DFT results

When Sc2RuPt [P4/mmm] (+3% biaxial strain in the (100) plane) is calculated with PET-OMAD-S (machine-learned potential), the mean atomic volume is 17 Å³ per atom.
When Br4 Cs2 Mg1 [No. 139] is calculated with evGW0@r²SCAN, the calculated E_gap is 6.6 eV.
When Cu1 Ta3 [No. 223] is calculated with EAM (force field), the Voigt–Reuss–Hill shear modulus is 35.45 GPa, the Young's modulus E in the Hill approximation is 97.20 GPa, the elastic constant C11 is 254.4 GPa, the elastic constant C12 is 61.16 GPa, the elastic constant C44 is 15.30 GPa and the νH is 0.371.
When V3Se2 [I4/mmm] is calculated with HSE06+D3(BJ), the mean atomic volume is 15 Å³ per atom.